Calculated properties

At the r²SCAN+rVV10 level, CaAuBi (space group #186) shows a quadrupole coupling size (Bi) of 37.4 MHz and a highest NQR line (Bi) of 6.23 MHz.
At the DFT (r2SCAN) level, CoAl2Cr3S8 (space group R3m) shows a quadrupole coupling size (Cr) of 2.06 MHz and a highest NQR line (Cr) of 1.10 MHz.
According to r²SCAN+rVV10, C4H12CoN2O6S2 (space group P21/c) has a quadrupole coupling size (Co) of 134 MHz, a highest NQR line (Co) of 26.1 MHz, a field gradient Vzz (S) of -3.24 ×10²¹ V/m², a field gradient's asymmetry (S) of 0.64, a quadrupole coupling size (S) of 5.44 MHz and a highest NQR line (S) of 2.90 MHz.
According to DFT (r2SCAN), CaMgIn (space group P63/mmc) has a quadrupole coupling size (Mg) of 9.02 MHz, a highest NQR line (Mg) of 2.71 MHz, a field gradient Vzz (In) of 16.8 ×10²¹ V/m², a field gradient's asymmetry (In) of 0.00, a quadrupole coupling size (In) of 313 MHz and a highest NQR line (In) of 52.2 MHz.